Computed values

With DFT (PBEsol), we obtain for Be substituting for Ga (site 1 of 5) in In3Ga5P2As6 (P1) (1 in 10) a ΔE_sub of 0.64 eV.